Calculated properties

r2SCAN predicts that Cl diffusion along the Σ7 (321)[-111] symmetric tilt grain boundary in fcc Rh (remark: this method missed its lab check) has a segregation energy relative to the most stable site in bulk Rh (negative = favourable) of -1.60 eV.